Computed values

Formula & Symmetry & Theory & Magnetic moment [μB/atom] \\
\hline
intermetallic LiSrAl$_3$ & I$\bar{4}$m2, #119 & DFT-LDA & 0.0 \\
NaLi2In3Se3S3 & P31m & r²SCAN & 0.0 \\
Ta3Au4Cd3 & P4/mmm & GGA-PBEsol & 0.0 \\
pyrite-type NiF$_2$ & - & r²SCAN & 0.0 \\